Computed values

| Formula | Space group | Theory | Remark | Result |
|---|---|---|---|---|
| NaAuF₆ | R-3, rhombohedral | r²SCAN shifted to the HSE06 gap | - | absorption threshold for vertical transitions at α = 1 μm⁻¹ 4.59 eV; calculated onset–gap separation (E_onset − E_gap) 0.05 eV; absorption threshold for vertical transitions at α = 10 μm⁻¹ 4.77 eV; coefficient of direct absorption for 589 nm light 0.00 per μm; η_max of an ideal 0.5 μm thick solar cell (direct transitions only) 0.0 % |
| LaPd6Sb4 | P-6m2 | r²SCAN | - | width of the photon-energy range with hyperbolic dispersion 0.00 eV; avg. Im ε_inter for λ from 800 to 2500 nm 43 |
| TaWMo₂ | P4/mmm, tetragonal | r²SCAN | metallic, and in good metals electrons carry most of the heat | Pugh's ductility index (B/G) 2.21; speed of longitudinal sound waves 5.50 km s⁻¹; transverse acoustic velocity 2.92 km s⁻¹; Debye-averaged speed of sound 3.26 km s⁻¹; Debye temp. 384 K; κph,min 0.99 W/(m·K) |
| Cs₂USBr₅ | I4mm, tetragonal | r²SCAN+U | - | valence-band separation Ev1 − Ev2 within the VBM spin channel 0.00 eV |
| BaGa₂I₄ | C2/m, monoclinic | r²SCAN+rVV10 shifted to the HSE06 gap | - | absorption threshold for vertical transitions at α = 1 μm⁻¹ 3.30 eV; calculated onset–gap separation (E_onset − E_gap) 0.37 eV; absorption threshold for vertical transitions at α = 10 μm⁻¹ 3.73 eV; coefficient of direct absorption for 589 nm light 0.00 per μm; η_max of an ideal 0.5 μm thick solar cell (direct transitions only) 2.7 % |
| Dy₃Ru₄Al₁₂ | P6₃/mmc, hexagonal | r²SCAN | - | K 132 GPa |
| godlevskite (Ni₉S₈) | - | r²SCAN | - | Ni 3d orbital occupancy per atom 8.7; barycentre of the filled part of the Ni 3d band referenced to the Fermi energy -2.37 eV; S 3p orbital occupancy per atom 4.6; barycentre of the filled part of the S 3p band referenced to the Fermi energy -5.23 eV |
| Ag2TeO4 | C2/m | r²SCAN | - | reflectivity (450 nm) 19 %; reflectivity (550 nm) 18 %; reflectivity (633 nm) 20 %; reflectivity (650 nm) 19 % |
| Cs2Li2NpS4 | C2/m | r²SCAN+rVV10 | - | ⟨q_Bader⟩(Cs) 0.79 e; ⟨q_Bader⟩(Li) 0.87 e; ⟨q_Bader⟩(Np) 2.05 e; ⟨q_Bader⟩(S) -1.34 e |
| Cs₂PoOF₄ | Cmcm, orthorhombic | r²SCAN | - | E(VB) − E(VB−1) 0.00 eV |
| La₅Pt | Cm, monoclinic | r²SCAN | - | total spin moment M_spin with spin–orbit coupling (SOC) 0.16 μB per formula unit |
| Cs₂Rb₃H₅ | C2/m, monoclinic | r²SCAN+rVV10 | - | effective mass of electrons in the [10−1] direction 0.51 m_0; electron effective mass at 22° from [101] 0.56 m_0; electron effective mass along the b axis 0.59 m_0 |